DFT results

HSE06 hybrid DFT run on LiAgB2S4 (space group I-4, no. 82) finished: calculated bandgap = 3.03 eV
HSEsol run on LaCu2Pt3 intermetallic (space group Cmmm, no. 65) finished: calculated bandgap = 0.00 eV
evGW@r²SCAN run on Mo3S5Se (space group P3m1, no. 156) finished: calculated bandgap = 1.27 eV
HSE06 hybrid DFT run on Ba2SrTeS2 (space group Cm) finished: calculated bandgap = 2.51 eV